Calculated properties

the aqueous cleavage of the Si-O bond of Si(OH)3-OSi(OH)3 (a cluster model of SiO2) by H3PO4 with H3O⁺, 3 further explicit waters, etchant at 1 mol/L, its parts already together, associative path
functional: ωB97M-V/SMD//B3LYP-D4
remark: this method missed its lab check; the change with temperature is unreliable
activation free energy at 80 °C (largest rise from the reactants or any earlier minimum): 87.0 kJ/mol
log10 of the Eyring rate constant per bond (s⁻¹) at 80 °C and 1 M preassociated etchant: 0.0
activation free energy at 160 °C (largest rise from the reactants or any earlier minimum): 107.0 kJ/mol
log10 of the Eyring rate constant per bond (s⁻¹) at 160 °C and 1 M preassociated etchant: 0.1

HF-induced cleavage of the Si-C bond of SiF3-C2H5 in water (cluster model of an as-deposited or plasma-treated low-k film), associative attack at 1 molar etchant, with 3 more water molecules included explicitly
functional: ωB97M-V/SMD//B3LYP-D4
remark: this method missed its lab check; the change with temperature is unreliable
activation free energy at 80 °C (largest rise from the reactants or any earlier minimum): 146.3 kJ/mol
log10 of the reaction rate per bond in 1/s from the Eyring equation at 80 °C with 1 M etchant: -8.8

aqueous cleavage of the Si-C bond of Si(OH)2-CH2 in the ring Si(OH)2CH2(SiH2CH2) (a cluster model of SiC or SiCO) by acid hydrolysis with H3O⁺, microsolvated by 3 additional H2O, c(etchant) = 1 mol/L, direct path without an adduct
functional: ωB97M-V/SMD//B3LYP-D4
remark: this method missed its lab check; the change with temperature is unreliable; probably too high, as the hydronium must stay beside the bond
activation free energy at 80 °C (largest rise from the reactants or any earlier minimum): 126.3 kJ/mol
log10 of the reaction rate per bond in 1/s from the Eyring equation at 80 °C with 1 M etchant: -5.8
activation free energy at 160 °C (largest rise from the reactants or any earlier minimum): 142.1 kJ/mol
log10 of the reaction rate per bond in 1/s from the Eyring equation at 160 °C with 1 M etchant: -4.2

the aqueous cleavage of the Si-Si bond of SiHF2-SiH3 (a cluster model of silicon) by water (helped by H3PO4), 3 further explicit waters, etchant at 1 mol/L, associative path
functional: ωB97M-V/SMD//B3LYP-D4
remark: this method missed its lab check; the change with temperature is unreliable
activation free energy at 80 °C (largest rise from the reactants or any earlier minimum): 112.2 kJ/mol
log10 of the reaction rate per bond in 1/s from the Eyring equation at 80 °C with 1 M etchant: -3.7
activation free energy at 160 °C (largest rise from the reactants or any earlier minimum): 128.5 kJ/mol
log10 of the reaction rate per bond in 1/s from the Eyring equation at 160 °C with 1 M etchant: -2.5

NH4⁺-assisted cleavage by F⁻ of the Si–N bond in a Si(CH3)(OH)2-NHSiH3 cluster representing SiCN in water, associative route in 1 M pre-associated etchant with 3 extra explicit solvent waters
functional: ωB97M-V/SMD//B3LYP-D4
remark: this method missed its lab check; the change with temperature is unreliable; ωB97M-V's Si-N barriers are far below those from measured etch rates
activation free energy at 80 °C (largest rise from the reactants or any earlier minimum): 71.3 kJ/mol
log10 of the Eyring rate constant per bond (s⁻¹) at 80 °C and 1 M preassociated etchant: 2.3

aqueous oxidation of the Si-Si bond of SiH(NH2)2-SiH3 (a cluster model of silicon-rich nitride) by H2O2, extra explicit H2O: 3, etchant: 1 mol/L, reaction type: multistep oxidation
functional: ωB97M-V/SMD//B3LYP-D4
remark: this method missed its lab check; the change with temperature is unreliable; rough, as its top isn't a saddle
activation free energy at 80 °C (largest rise from the reactants or any earlier minimum): 69.5 kJ/mol
log10 of the reaction rate per bond in 1/s from the Eyring equation at 80 °C with 1 M etchant: 2.6